Task: estimate the BEEF-vdW on rev-vdW-DF2 geometries result for an ordered monolayer of the phosphonic acid C10H6F17O3P (R-PO(OH)2 → RPO3H* + H*, R = 1H,1H,2H,2H-perfluorodecyl, H* on a surface anion) on adsorbate-free α-Al2O3(1-102) (2.05 molecules per nm², 1 per cell) (remark: not checked against measurements).
Answer: reaction energy per molecule (from the uncoated surface and the gas, negative if favourable) -4.31 eV

Task: estimate the HSE06 at r2SCAN's lattice result for a H_i center in c-BAs (charge -1, C3v symmetry, local vibrational mode: the highest of 4, mainly a stretch of B-H).
Answer: harmonic wavenumber (64-site cell, one k-point) 2416 cm-1

Task: estimate the optB88-vdW//rev-vdW-DF2 result for the reaction WOF4* → WOF3* + F* on Si-terminated tetragonal WSi2(112) precovered with 6.4 Cl per nm² (1.24 nm² cell) (remark: the same calculation in rev-vdW-DF2 missed its lab check on clean surfaces' barriers; the surface itself rearranges; the layer has a lower arrangement that the search missed; may include a further rebuilding of the surface).
Answer: activation barrier from the adsorbed reactant 0.71 eV

Task: estimate the HSE result for H_i near the Si3N4/Al0.25Ga0.75N interface, both polar faces of Al0.25Ga0.75N (2.0 Å into the amorphous Si3N4 from interface 2, the N face, (000-1), of Al0.25Ga0.75N against Si3N4, bonded to 1 N at charge +1, bonded to 1 N at charge -1, Fermi level at the VBM of Al0.25Ga0.75N, against H2 molecules) (remark: one site in one model; the defect moves or rebonds away from this site; not checked against measurements).
Answer: formation energy (charge +1) -3.57 eV

Task: estimate the HSE06 at r2SCAN's lattice result for Li_i–Zn_Si in Si (charge 0, nearly C3v symmetry, atom: the defect's Li, with 1 Zn and 9 Si as neighbours).
Answer: single-atom (Einstein) wavenumber (stiffest axis, with all other atoms held, 64-site cell, one k-point) 414 cm-1

Q: What does r2SCAN ΔSCF on r2SCAN+rVV10 geometries give for a surface O atom (bonded to H and Ga, and to Zr of the adsorbate; 0.2 Å below the adsorbate-free surface's top heavy atom; one of 2 alike) beside the adsorbed product of the step O-H* + ZrCl4 → O-ZrCl3* + HCl on hydroxylated β-Ga2O3(010), with 5.8 terminal OH and 5.8 bridging OH per nm² (coverage 0.73 per nm²) (remark: its lab check passed, but had no case like this; the product may have lower forms)?
A: The core-level O 1s binding energy (from the vacuum level of the adsorbate-free surface, calibrated to one measured line) is 537.23 eV, the core-level O 1s binding-energy shift (relative to the substrate's own line) is 1.49 eV, the initial-state part of the O 1s shift (relative to the substrate's own line) is 0.70 eV and the final-state (screening) part of the O 1s shift (relative to the substrate's own line) is 0.79 eV.

Task: estimate the HSE06 on r2SCAN geometries result for an O atom (bonded to 2 Ga and 1 Zn; 2.80 Å from the defect) at an O vacancy holding two H (charge 0; as two H on metals; the missing O was bonded to 1 In and 3 Zn; nearest metals Zn at 1.8 Å, In at 1.9 Å, Zn at 2.0 Å, Zn at 3.2 Å and Zn at 3.2 Å) in amorphous InGaZnO4 of low density (4.75 g/cm³) (remark: such values missed their lab check; a learned potential made the glass; includes a lasting rearrangement of the glass; the sign means little, as η is near 1).
Answer: quadrupole coupling C_Q of ¹⁷O 4.97 MHz

Q: What does r2SCAN molecular dynamics give for the recoil ejection of WO from the surface of (110) surface of tungsten, initially bare, with 4.7 oxygen atoms added per square nanometer (kick along the outward normal to the group WO as a whole with ligands that it shared with its neighbours, which has 10 W-W, 1 W-O and 2 O-W bonds to the surface and whose W lies 1.15 Å below the highest atom, 0.85 nm² cell at 0 K) (remark: not checked against measurements)?
A: The outward kinetic energy left to the W once it has escaped (estimated after a recoil of 16.07 eV) is 1.36 eV, the outward kinetic energy left to the W once it has escaped (estimated after a recoil of 17 eV) is 3.13 eV and the outward kinetic energy left to the W once it has escaped (estimated after a recoil of 19.02 eV) is 5.24 eV.

Q: What does r²SCAN give for migration of the Ti_Nb–V_Nb pair in Nb (path: the lowest for long-range travel) (remark: a rival form or path lies close; an unconfirmed saddle; the same calculation in PBEsol missed its lab check)?
A: The migration volume (positive if pressure raises the barrier) is -0.6 Å³, the slope of the migration barrier with tensile biaxial strain in the (110) plane (minimum over orientations) is -74 meV/%, the slope of the migration barrier with tensile biaxial strain in the (110) plane (maximum over orientations) is 73 meV/%, the slope of the migration barrier with tensile strain under uniaxial stress along [100] (minimum over orientations) is -2 meV/% and the slope of the migration barrier with tensile strain under uniaxial stress along [100] (maximum over orientations) is 4 meV/%.

Q: What does HSE give for a V_N–H pair near the Al2O3/Al0.25Ga0.75N(0001) heterointerface (1.5 Å into the Al0.25Ga0.75N from interface 1, the Ga face, (0001), of Al0.25Ga0.75N against Al2O3) (remark: one site in one model; this method missed its lab check)?
A: The isotropic Ga-69 hyperfine coupling of the atom with the most spin (charge state +1) is 876.5 MHz.

Task: estimate the GGA-PBEsol result for antisite mixing between the sublattices of CoSi2 in Fm-3m (long-range order parameter 0.50, where 1 is ordered and 0 random, begun with parallel moments) (remark: the lattice partly rebuilt itself on relaxing; a cell changed shape, which a film might not allow; not fully relaxed).
Answer: typical distance from Co to the nearest Co 2.53 Å, typical distance from Co to the nearest Si 2.23 Å and typical distance from Si to the nearest Si 2.45 Å

Task: estimate the TASK on r2SCAN geometries result for wurtzite CdS (P6₃mc) with an I-for-S substitution of 6.25%, 1.2×10²¹ per cm³ (periodic array of neutral dopants, at the undoped r2SCAN+rVV10 lattice, no spin-orbit coupling) (remark: not checked against measurements).
Answer: Fermi level above the conduction band edge (undoped host with as many electrons in jellium) 1.227 eV

Task: estimate the r2SCAN on r2SCAN+rVV10 geometries result for the reaction Al-O + H2 → Al-H + H-O of one molecule with one Al-O bond in amorphous LaAlO3 (at one 1.81 Å bond picked as typical, with the attacked Al bonded to 5 O, and the leaving O to 2 Al and 1 La at angles of 114° and 125° to the bond) (remark: the same calculation in r2SCAN+rVV10 missed its lab check on reaction energies; a learned potential made the glass; other bonds change too; the search is unsure in glasses with a metal; the attacked bond doesn't fully break).
Answer: reaction energy (from the free gas and the empty glass, negative if favourable) 1.72 eV

Q: What does G0W0@ωB97X-D3(BJ)//ωB97X-D3(BJ) give for gaseous InMe2(dmae) (name: (2-dimethylaminoethoxo)dimethylindium) (remark: not checked against measurements)?
A: The binding energy of occupied level 2 (counted from the highest, with levels of like energy grouped) is 9.1 eV, the binding energy of occupied level 3 (counted from the highest, with levels of like energy grouped) is 9.5 eV, the binding energy of occupied level 4 (counted from the highest, with levels of like energy grouped) is 10.0 eV, the binding energy of occupied level 5 (counted from the highest, with levels of like energy grouped) is 11.7 eV, the binding energy of occupied level 6 (counted from the highest, with levels of like energy grouped) is 12.9 eV and the binding energy of occupied level 7 (counted from the highest, with levels of like energy grouped) is 13.2 eV.

Task: estimate the RPBE//rev-vdW-DF2 result for (CH3)3CNH2 adsorbed on HfN(100) exposing both Hf and N atoms (remark: the same calculation in rev-vdW-DF2 missed its lab check).
Answer: adsorption energy (negative if bound) -0.29 eV and formation energy (against CH4(g), NH3(g) and H2(g)) 3.04 eV

Q: What does optB86b-vdW on r2SCAN geometries give for Mo diffusion by exchange with a vacancy in ScAl in Pm-3m (on Al's site, paired with a vacancy of Al) (remark: not checked against measurements)?
A: The solute-vacancy binding energy (positive if they attract) is -0.15 eV.

Q: What does RPBE//r2SCAN+rVV10 give for the reaction S-H* + SiH3(NiPr2) → S-SiH3* + HNiPr2 (first ligand exchange) on Ge(100)-(2×1) with one SH and one H per dimer, all SH on the same side of the dimer row (1.28 nm² cell) (remark: not checked against measurements)?
A: The adsorption energy before reaction (negative if bound) is 0.35 eV, the reaction energy (from the separated reactants to the separated products) is -0.22 eV, the reaction energy (from the separated reactants to the adsorbed products, before desorption) is 0.26 eV and the desorption energy of the gaseous product is -0.48 eV.

Q: What does harmonic transition-state theory on RPBE//rev-vdW-DF2 give for Si2Cl6* → 2 SiCl3* on mixed Ni/Si-terminated NiSi(111) with 6.9 CO/nm² preadsorbed (1.16 nm² cell) (remark: the surface itself rearranges; only an estimate, as no saddle converged; may be too fast, as any rise to the separated fragments isn't counted; the reactant is unbound in this method, so this means little)?
A: The log10 of the forward rate constant in s⁻¹ (200 °C) is -31.4, the log10 of the forward rate constant in s⁻¹ (300 °C) is -23.8 and the log10 of the forward rate constant in s⁻¹ (400 °C) is -18.5.

Q: What does ωB97X-D3(BJ) give for the gas-phase abstraction GeH4 + F → GeH3 + HF?
A: The Ge-H distance (reacting bond in the first reactant) is 1.53 Å, the Ge-H Mayer bond order (reacting bond in the first reactant) is 0.96 and the Hirshfeld charge on the Ge in the first reactant is 0.24 e.

Task: estimate the binary-encounter-Bethe (BEB) theory on G0W0 levels//ωB97X-D3(BJ) result for gaseous SnH3(vinyl) (name: trihydrido(vinyl)tin) (remark: this method missed its lab check).
Answer: peak total electron-impact ionization cross section 10.6 Å²

Task: estimate the r²SCAN result for an O atom (bonded to 2 In and 1 Ga; to 3 In and 1 Ga without the defect; 2.58 Å from the defect) at an O vacancy (charge +2; the missing O was bonded to 4 In; nearest metals In at 2.3 Å, In at 2.5 Å, In at 2.6 Å, In at 2.9 Å and In at 3.2 Å) in amorphous multicomponent oxide with In, Ga and Zn cations in a mole ratio of 3:2:1 (remark: such values missed their lab check; a learned potential made the glass).
Answer: quadrupole coupling C_Q of ¹⁷O 3.83 MHz and field-gradient asymmetry η 0.36

Task: estimate the PBEsol on r2SCAN geometries result for Au on N's site in V2N in P-31m (the lowest of the inequivalent sites, rich limits set by the pure elements or spontaneous vacancies, ignoring other compounds) (remark: not checked against measurements).
Answer: solution energy (V-rich, Au from bulk Au) 4.91 eV and solution energy (N-rich, Au from bulk Au) 8.28 eV

Q: What does HSE give for Ge_Si–B_C in 4H-SiC (4H polytype, charge 0, spin 1/2, on the hexagonal site of Si and the quasi-cubic site of C, about C1 symmetry, nucleus: Si with 3 C at 1.87 to 1.90 Å and 1 B at 1.98 Å, 1.98 Å from the atom with the most spin) (remark: the isotropic part lacks core polarization)?
A: The principal ²⁹Si hyperfine value (smallest in size) is -0.76 MHz, the principal ²⁹Si hyperfine value (middle in size) is -2.70 MHz and the principal ²⁹Si hyperfine value (largest in size) is -60.1 MHz.

Q: What does r2SCAN+rVV10 give for scandium and tungsten co-doped tetragonal-phase ZrO2 (P42/nmc), at 6.25% and 3.12% of cation sites, respectively (stress-free, one quasi-random Zr29Sc2WO64 cell)?
A: The effective coordination number of Sc is 6.4, the mean bond length of Sc is 2.162 Å, the effective coordination number of Zr is 6.7, the mean bond length of Zr is 2.154 Å, the effective coordination number of W is 4.1 and the mean bond length of W is 1.827 Å.

Task: estimate the RPBE on r2SCAN geometries result for Pt migration by the vacancy mechanism in Ta2N in P-31m (on Ta's site, paired with a vacancy of Ta) (remark: not checked against measurements; activation energies built on it missed their lab check).
Answer: migration barrier (along [001]) 3.40 eV, upper bound on the migration barrier (in all three dimensions) 3.61 eV and top of the highest hop in which the guest moves (above the lowest guest-vacancy pair) 1.67 eV

Task: estimate the LDA + Kubo-Greenwood on PBEsol geometries result for randomly placed Rh atoms on Ir sites in Ir in Fm-3m (25.0 per 100 lattice sites, atoms at rest, averaged over directions) (remark: spin-orbit coupling, which is left out, would probably raise it).
Answer: residual resistivity 3.1 μΩ cm and residual resistivity per defect concentration 0.12 μΩ cm per % of sites

Task: estimate the PBEsol + Landauer transport result for Ru at the Σ7(321)[-111] symmetric tilt GB in fcc Rh (substituting for Rh, 3.7 solute atoms per nm²) (remark: the same calculation in r2SCAN missed its lab check on pure metals' clean boundaries; may not be converged).
Answer: specific resistance added to the clean boundary's 0.034 fΩ m², specific resistance 0.541 fΩ m², mean electron reflection probability 55.4 % and Landauer conductance per area 1.024 ×10¹⁵ S/m²

Task: estimate the HSE result for lanthanum and molybdenum co-doped tetragonal-phase ZrO2 (P42/nmc), at 12.5% and 6.25% of cation sites, respectively (stress-free, one quasi-random Zr26La4Mo2O64 cell) (remark: not checked against measurements; the tetragonal cell is distorted, and is tetragonal only on average).
Answer: mean optical permittivity 4.66

Task: estimate the r²SCAN result for an O atom (of a hydroxyl; neighbours In at 2.16 Å (which has 6 O), In at 2.22 Å (5 O); H at 0.978 Å; 0.98 Å from the defect) at interstitial H (charge -1; as a hydroxyl; nearest metals Zn at 2.5 Å, In at 2.6 Å, In at 2.8 Å, Zn at 2.8 Å and In at 3.5 Å) in amorphous In-Zn oxide (In:Zn = 1:1) (remark: such values missed their lab check; a learned potential made the glass; it may ionize in a larger cell; metals trap two of the electrons, and in HSE06 such forms are almost never as stable as charge +1; includes a lasting rearrangement of the glass).
Answer: quadrupole coupling C_Q of ¹⁷O -5.59 MHz and field-gradient asymmetry η 0.85

Q: What does HISS give for O on N's site next to a vacancy of N in beta-Si3N4 in P63/m (on the N site with 3 Si neighbours at a mean 1.73 Å and the N site with 3 Si neighbours at a mean 1.74 Å, net spin 0 μB at charge +2 and 1 μB at charge +1, in a metastable form at charge +1) (remark: one charge is never the lowest (negative U); the pair isn't bound at some charges; such values missed their lab check)?
A: The vertical emission energy if radiative (electron capture at charge +2) is 1.98 eV, the vertical photoionization energy (electron release from charge +1) is 3.97 eV, the vertical emission energy if radiative (hole capture at charge +1) is 2.65 eV and the vertical photoionization energy (hole release from charge +2) is 4.64 eV.

Task: estimate the r2SCAN+rVV10 result for a surface Si atom (bonded to 3 O, and to F of the adsorbate; level with the adsorbate-free surface's top heavy atom) beside adsorbed atomic F on amorphous SiO2 surface with OH at an areal density of 4.1 nm⁻² (coverage 0.69 per nm²) (remark: one small patch, and a learned potential made the glass; the surface is metastable, as it has a lower form; a bond of the surface opens).
Answer: shortest bond length Si-O 1.61 Å, longest bond length Si-O 1.62 Å and bond length Si-F (to the adsorbate) 1.59 Å

Q: What does RPBE give for Bi/Al(111) surface alloy with 0.25 ML Bi in the top layer (remark: the added element's arrangement is assumed)?
A: The work function is 3.9 eV.